SrAg2Zn9 (R-3m) / r2SCAN / ΔEf -0.13 eV/atom
Sr3SbBr3 (Pm-3m) / r²SCAN+rVV10 / ΔEf -2.02 eV/atom